Mg3HfAu4 [P4/mmm]
functional: HSE06
calculated E_gap: 0.00 eV

Sr2V2O7, (110) film, about 12 Å thick (on the ordered crystal's own axes)
functional: HSE06
calculated E_gap: 5.00 eV

Cl6 In2 Zr1 (001) surface [C2/m, #12], 11.5 Å film
functional: PBEsol
calculated E_gap: 2.46 eV

Hf1 Se6 Ti1 V1 [Cm, #8]
functional: HSE06+D3(BJ)
calculated E_gap: 0.00 eV